Computed values

r2SCAN meta-GGA run on amorphous In-Ga-Zn oxide (In:Ga:Zn = 2:2:1), O atom (bonded to 2 In and 2 Ga at 1.88 to 2.36 Å), defect-free, quenched sample 6 (remark: such values missed their lab check; a learned potential made the glass) finished: oxygen-17 quadrupolar coupling C_Q = -4.00 MHz, asymmetry parameter η of the electric field gradient tensor = 0.68